Q: What does r2SCAN+rVV10 give for Ag2Ir5 (space group I4/mmm) (on the lattice of Ag2Cu5)?
A: The density of states within about 0.2 eV of the Fermi energy is 0.704 states/eV per atom.

Task: estimate the DFT-PBEsol result for NiSbSn (space group R-3m, no. 166) ((0001) plane strained biaxially by -1.5%, remaining dimensions unchanged).
Answer: density of states within about 0.2 eV of the Fermi energy 0.511 states/eV per atom, total energy per atom referenced to zero strain 5.969 meV/atom and mean in-plane stress σ∥ (positive = tensile) -3.206 GPa

Q: What does DFT (LDA) give for ZrPd5Ga (space group P4/mmm, no. 123) (-1% strain applied along the [001] axis)?
A: The density of states within about 0.2 eV of the Fermi energy is 0.171 states/eV per atom.

Task: estimate the HLE17 result for CuO2F (space group C2221, no. 20).
Answer: density of states within about 0.2 eV of the Fermi energy 0.165 states/eV per atom

Task: estimate the HISS result for Zn2GaAl (space group Pmma, no. 51).
Answer: density of states within about 0.2 eV of the Fermi energy 0.257 states/eV per atom

Q: What does HSE12 give for La3Cu2Cd4 (space group C2/m) (on the lattice of La3Cu2Zn4)?
A: The density of states within about 0.2 eV of the Fermi energy is 0.613 states/eV per atom.

Task: estimate the DFT-PBEsol result for LaLi3Al2 (space group P6/mmm, no. 191) (+0.5% strain applied along the [11-20] axis) (remark: doubtful: the cells may differ in a second way, such as a distortion that only some of them made, so their differences needn't come from the stated change).
Answer: density of states within about 0.2 eV of the Fermi energy 0.715 states/eV per atom

Q: What does DFT (r2SCAN) give for Zr3CrAl3Si2 (space group P-62m, no. 189)?
A: The density of states within about 0.2 eV of the Fermi energy is 0.524 states/eV per atom, the spin polarisation near the Fermi level is -10.04 %, the Voigt–Reuss–Hill shear modulus is 78.31 GPa, the Young's modulus (Voigt–Reuss–Hill average) is 195.4 GPa, the elastic stiffness constant C11 is 215.9 GPa and the elastic stiffness constant C12 is 81.28 GPa.

Q: What does DFT-PBEsol give for CaCoSb2 (space group P4/nmm, no. 129)?
A: The density of states within about 0.2 eV of the Fermi energy is 0.515 states/eV per atom, the spin polarisation near the Fermi level is 11.34 % and the maximum atom-resolved spin moment is 0.588 Bohr magnetons.

Task: estimate the OFR2 result for LaCoSi2 (space group Cmcm, no. 63).
Answer: density of states within about 0.2 eV of the Fermi energy 0.597 states/eV per atom

Task: estimate the DFT-PBEsol result for CrTiH5 (space group Immm, no. 71).
Answer: density of states within about 0.2 eV of the Fermi energy 0.301 states/eV per atom and maximum atom-resolved spin moment 2.302 Bohr magnetons

Task: estimate the SOGGA result for Fe2PtAl3 (space group P4/mmm) (-1% uniaxial strain along [100]).
Answer: density of states within about 0.2 eV of the Fermi energy 0.719 states/eV per atom, spin polarisation near the Fermi level -43.08 %, maximum atom-resolved spin moment 0.291 Bohr magnetons, total energy per atom referenced to zero strain 0.440 meV/atom and tension-positive uniaxial stress -1.150 GPa

Task: estimate the LDA+SOC result for ZrNbC2 (space group P4/mmm, no. 123) (with the lattice vectors of TiNbC2).
Answer: density of states within about 0.2 eV of the Fermi energy 0.289 states/eV per atom and ⟨vF⟩ 7.010 10⁵ m/s

Q: What does WC give for VCu8 (space group I4/mmm, no. 139) (remark: not the ground state)?
A: The density of states within about 0.2 eV of the Fermi energy is 0.730 states/eV per atom, the spin polarisation near the Fermi level is 36.47 % and the maximum atom-resolved spin moment is 1.744 Bohr magnetons.

Task: estimate the DFT-PBEsol result for Ta7Ni (space group Im-3m, no. 229) ((110) plane strained biaxially by +2.25%, remaining dimensions unchanged).
Answer: density of states within about 0.2 eV of the Fermi energy 1.069 states/eV per atom, total energy per atom referenced to zero strain 22.56 meV/atom and mean in-plane stress σ∥ (positive = tensile) 9.002 GPa

Task: estimate the HISS result for CaCu2O3 (space group Cmmm, no. 65).
Answer: density of states within about 0.2 eV of the Fermi energy 0.227 states/eV per atom

Q: What does optB88-vdW give for WMo2Te6 (space group C2/m) (+2.4% biaxial strain in the (001) plane) (remark: doubtful: the average over energy may be far from the value at the Fermi level itself, and can even change the other way)?
A: The density of states within about 0.2 eV of the Fermi energy is 0.590 states/eV per atom.

Task: estimate the r2SCAN+rVV10 result for a 2D sheet of Nb2S2SeTe.
Answer: density of states within about 0.2 eV of the Fermi energy 0.719 states/eV per atom

Q: What does HSE12 give for Y2CrRu2 (space group Immm, no. 71) (remark: doubtful: it relaxed to a cell whose proportions differ from the given one's by over 8%)?
A: The density of states within about 0.2 eV of the Fermi energy is 0.512 states/eV per atom.

Q: What does DFT-PBEsol give for Ti2MnFeIr2Al2 (space group P-4m2)?
A: The density of states within about 0.2 eV of the Fermi energy is 0.568 states/eV per atom, the spin polarisation near the Fermi level is -79.30 %, the maximum atom-resolved spin moment is 0.953 Bohr magnetons, the E_MCA (positive: easy axis, negative: easy plane) is -0.031 meV/atom, the MAE per unit volume (positive for easy-axis anisotropy) is -0.375 MJ/m³ and the orbital moment of the most magnetic element is 0.066 Bohr magnetons.

Task: estimate the DFT (r2SCAN) result for PbGe9 (space group I-4m2, no. 119) (+1% equibiaxial strain in (100)).
Answer: density of states within about 0.2 eV of the Fermi energy 0.055 states/eV per atom, total energy per atom referenced to zero strain 1.702 meV/atom and mean in-plane stress σ∥ (positive = tensile) 1.232 GPa

Task: estimate the DFT-PBEsol result for CeFeSi (space group P4/nmm) (+1.5% biaxial strain in the (001) plane).
Answer: density of states within about 0.2 eV of the Fermi energy 1.770 states/eV per atom, spin polarisation near the Fermi level 33.77 %, maximum atom-resolved spin moment 0.215 Bohr magnetons, total energy per atom referenced to zero strain 5.950 meV/atom and mean in-plane stress σ∥ (positive = tensile) 3.590 GPa

Q: What does r2SCAN-L give for HfTi5Sn4 (space group P4/m)?
A: The density of states within about 0.2 eV of the Fermi energy is 0.907 states/eV per atom.

Q: What does WC give for V3In2 (space group R-3m, no. 166) (under 2 GPa pressure)?
A: The density of states within about 0.2 eV of the Fermi energy is 0.898 states/eV per atom.